DFT results

| crystal | symmetry | system | theory | remark | formation energy from the elements [eV atom⁻¹] |
|---|---|---|---|---|---|
| ScNiP | F4̄3m | - | MACE-MPA-0 (machine-learned potential) | - | -1.0 |
| TaRuC₂ | P6̄ | - | WC | - | 0.4 |
| La₂RuAlO₆ | P4/mmm | - | DFT-PBE | - | -2.6 |
| Ti₃Pt₃GeSi₂ | P6̄2m | - | DFT-PBE | - | -0.9 |
| SrAl₂PbO₆ | P4/mmm | - | DFT-PBE | - | -2.2 |
| SnSSe | C2/m | - | DFT-r2SCAN | doubtful: it includes the strain energy of another functional's geometry | -0.5 |
| ZnSnN2 | P-6m2 | - | PBE+D3(BJ) | - | 0.7 |
| TaRu | P4/mmm | started as P4/mmm | DFT-r2SCAN | - | -0.3 |
| CaZnSSe | P3m1 | - | rSCAN | - | -1.4 |
| RbK2Fe2O4 | Fdd2 | - | PBE+U | - | -1.6 |
| InFeNAs | P3m1 | - | DFT-r2SCAN | - | 0.2 |
| LaPb₂NbO₆ | Amm2 | - | SevenNet-0+D3(BJ) (machine-learned potential) | - | -2.2 |
| thortveitite-type In₂Ge₂O₇ | C2/m | - | DFT-r2SCAN | doubtful: it includes the strain energy of another functional's geometry | -1.8 |
| ordered SnS₁.₂₅Se₀.₅Te₀.₂₅ | Cm | - | PET-MAD-S 1.6 (machine-learned potential) | - | -0.4 |
| LaYTi₂O₆ | P3̄m1 | - | DFT-PBEsol | doubtful: it includes the strain energy of another functional's geometry | -3.3 |
| LiInTe₂ | Imma | - | MACE-MPA-0 (machine-learned potential) | - | -0.5 |
| Sr₂SnPbO₆ | P4/mmm | - | DFT-PBE | - | -1.8 |
| TiNiZn₂ | P4/mmm | - | DFT-PBEsol | - | -0.2 |
| CoNiSi | Amm2 | - | DFT-PBEsol | - | -0.5 |
| In₆GaSb₇ | R3m | - | DFT-PBEsol | doubtful: it includes the strain energy of another functional's geometry | -0.1 |
| PbCdF₄ | R3̄m | - | DFT-PBE | - | -2.3 |
| Nb₄CN₃ | Pmm2 | - | DFT-PBE | - | -1.0 |
| ordered Na₀.₅Li₀.₅TaS₃ | Cmmm | - | TPSS | - | -0.9 |
| CaOsO3 | I4/mcm | - | DFT (LDA) | doubtful: it includes the strain energy of another functional's geometry | -2.1 |
| Al₃N₂P | P3m1 | - | DFT (LDA) | doubtful: it includes the strain energy of another functional's geometry | -1.0 |
| VW₃ | Cmmm | - | optB88-vdW | - | -0.1 |
| TiSiCSn | P3m1 | - | PET-OMat-S (machine-learned potential) | - | 0.6 |
| ZrVCSi | R3m | - | PET-OMat-S (machine-learned potential) | - | -0.5 |
| TiSiO4 | I41md | - | SevenNet-l3i5 (machine-learned potential) | - | -2.7 |
| DyCrB₂ | Imma | - | DFT-PBE | - | -0.2 |
| Sr₂CdGeO₅ | Pmm2 | - | MACE-MPA-0 (machine-learned potential) | - | -2.0 |
| Cs2AgCr3F12 | R-3m | - | PBE+U | - | -2.9 |